Computed values

LDA (VWN) predicts that orthorhombic titanium nickel silicide (TiNiSi4) [No. 22] (at 20 GPa) has an electronic density of states near the Fermi level (within about 0.2 eV) of 0.534 states/eV per atom.
PBE gives hexagonal intermetallic Ru3Co [No. 187] (+2% biaxial strain in the (0001) plane) an electronic density of states near the Fermi level (within about 0.2 eV) of 1.259 states/eV per atom and an average Fermi velocity of 3.455 10⁵ m/s.
LDA gives trigonal Pb5C3Ge2 [No. 156] (at 4.5 GPa) an electronic density of states near the Fermi level (within about 0.2 eV) of 0.285 states/eV per atom.
PBEsol gives tetragonal intermetallic CaAl2 [No. 139] (on the lattice of CaMg2) an electronic density of states near the Fermi level (within about 0.2 eV) of 0.492 states/eV per atom.
PBE predicts that rhombohedral TaVCSi [No. 160] has an electronic density of states near the Fermi level (within about 0.2 eV) of 0.906 states/eV per atom.
RPBE gives rhombohedral palladium platinum aluminum germanide (Pd3PtAl3Ge) [No. 146] (+1.6% biaxial strain in the (0001) plane) an electronic density of states near the Fermi level (within about 0.2 eV) of 0.234 states/eV per atom.
PBE predicts that tetragonal Zn4As2S [No. 123] has an electronic density of states near the Fermi level (within about 0.2 eV) of 0.310 states/eV per atom.
MS2 gives Zr3WRu2Si3 [Amm2] an electronic density of states near the Fermi level (within about 0.2 eV) of 0.355 states/eV per atom.
WC predicts that orthorhombic Ti2SiGe [No. 47] (+1.5% shear strain between [010] and [001]) has an electronic density of states near the Fermi level (within about 0.2 eV) of 0.571 states/eV per atom.
r2SCAN+rVV10 gives trigonal Ge2Sb2S5 [No. 164] (on the lattice of Ge2Ga2S5) (remark: doubtful) an electronic density of states near the Fermi level (within about 0.2 eV) of 0.040 states/eV per atom.
LDA predicts that tetragonal intermetallic TiTa2Nb2Ru5 [No. 123] (-1.5% biaxial strain in the (001) plane) has an electronic density of states near the Fermi level (within about 0.2 eV) of 0.859 states/eV per atom.
PBE gives rhombohedral Ge5Si3C2 [No. 160] an electronic density of states near the Fermi level (within about 0.2 eV) of 0.124 states/eV per atom.
PBE+D3(BJ) gives AuTe2Cl [Cmcm] (remark: doubtful) an electronic density of states near the Fermi level (within about 0.2 eV) of 0.120 states/eV per atom.
LDA gives Ru3Cu2 [P-3m1] an electronic density of states near the Fermi level (within about 0.2 eV) of 1.590 states/eV per atom, a spin polarisation near the Fermi level of -0.45 % and a largest single-site spin moment (m_max) of 0.214 μB.
optB88-vdW predicts that cubic intermetallic CoV2 [No. 225] has an electronic density of states near the Fermi level (within about 0.2 eV) of 1.736 states/eV per atom and an average Fermi velocity of 2.257 10⁵ m/s.
LDA predicts that hexagonal tungsten molybdenum carbide (WMo2C3) [No. 187] (+2% uniaxial strain along [1-100]) has an electronic density of states near the Fermi level (within about 0.2 eV) of 0.206 states/eV per atom.
LDA gives trigonal MoReS3Se [No. 156] an electronic density of states near the Fermi level (within about 0.2 eV) of 0.600 states/eV per atom and a largest single-site spin moment (m_max) of 0.000 μB.
PW91 predicts that orthorhombic cobalt platinum silicide (Co2PtSi6) [No. 71] has an electronic density of states near the Fermi level (within about 0.2 eV) of 0.289 states/eV per atom.
PBEsol gives vanadium(IV) oxide(R) (on the lattice of TiO2) an electronic density of states near the Fermi level (within about 0.2 eV) of 0.630 states/eV per atom, a spin polarisation near the Fermi level of 99.93 % and a largest single-site spin moment (m_max) of 0.866 μB.
PBEsol predicts that rhombohedral GeSi5C2 [No. 160] has an electronic density of states near the Fermi level (within about 0.2 eV) of 0.249 states/eV per atom.
PBE gives Ga3P2Sb [P3m1] an electronic density of states near the Fermi level (within about 0.2 eV) of 0.028 states/eV per atom.
rev-vdW-DF2 predicts that rhombohedral Si3C2 [No. 160] has an electronic density of states near the Fermi level (within about 0.2 eV) of 0.156 states/eV per atom.
PBEsol predicts that AlMoCo4 [F-43m] has an electronic density of states near the Fermi level (within about 0.2 eV) of 1.372 states/eV per atom, a spin polarisation near the Fermi level of -10.06 % and a largest single-site spin moment (m_max) of 0.211 μB.
PBEsol predicts that CaCu5-type lanthanum pentanickel has an electronic density of states near the Fermi level (within about 0.2 eV) of 1.012 states/eV per atom, a spin polarisation near the Fermi level of -25.19 % and a largest single-site spin moment (m_max) of 0.306 μB.